Simulation summary

According to PBEsol, rutile-type TiO2 with 2 substitutional Al on the Ti sublattice and 1 vacancy on the O sublattice per 16-formula-unit cell (lowest-energy configuration found, (001) film under -1% biaxial strain, space group Cm) (remark: not checked against measurements; the rutile cell can't hold a distortion that may lower it) has a strain energy relative to the unstrained cell of 6.0 meV per formula unit and a ⟨σ∥⟩ (tension positive) of -3.2 GPa. According to r2SCAN+rVV10, rutile-type TiO2 with 2 substitutional Al on the Ti sublattice and 1 vacancy on the O sublattice per 16-formula-unit cell (most stable configuration found, (110)-oriented film pseudomorphic on MoO2, C2 symmetry) (remark: not checked against measurements; the rutile cell can't hold a distortion that may lower it; for one orientation of the dopants) has a strain energy relative to the unstrained cell of 180.2 meV per formula unit, a ⟨σ∥⟩ (tension positive) of -4.6 GPa, an in-plane strain ε∥ applied via the basal lattice parameter (> 0 for tension) of 6.13 % and an in-plane strain ε∥ applied via c (> 0 for tension) of -5.44 %. At the PBEsol level, the rutile phase of TiO2 (epitaxial (111) film, -1% in-plane biaxial strain, C2/m symmetry) (remark: not checked against measurements; its symmetry isn't settled) shows a strain energy relative to the unstrained cell of 7.9 meV per formula unit and a ⟨σ∥⟩ (tension positive) of -4.2 GPa. At the PBEsol level, (Al, H) co-doped rutile TiO2 (1 Ti-site Al and 1 interstitial H in 8 f.u.) (most stable configuration found, (101)-oriented film pseudomorphic on IrO2, P1 symmetry) (remark: not checked against measurements; for one orientation of the dopants) shows a strain energy relative to the unstrained cell of 8.9 meV per formula unit, a ⟨σ∥⟩ (tension positive) of -2.7 GPa, an in-plane strain ε∥ applied via the basal lattice parameter (> 0 for tension) of -2.49 % and an in-plane strain ε∥ applied via c (> 0 for tension) of 7.48 %.